Calculated properties

## first transition state for hydrolysis of the In-As bond of the InAs cluster model In(OH)2(H2O)-AsH2 in aqueous solution, 4 further explicit waters, in pure water, hydrolysis; at this point: H transfer
ωB97M-V/SMD//B3LYP-D4 results
Wiberg bond index (WBI) for the In-As bond to the departing group: 0.73
intrinsic atomic orbital partial charge on the central indium atom: 1.42 e
IAO partial charge of the leaving arsenic atom: 0.09 e